Computed values

r2SCAN run on HfZr2CN2 [P3m1], H substituting for N (next to 3 Hf and 3 Zr), 1 in 8 finished: unit-cell parameter a = 3.260 Å, c = 7.968 Å, ⟨d_NN⟩ (dopant site, 6-fold coordination) = 2.346 Å, ΔV_atom/V_atom = 0.035 %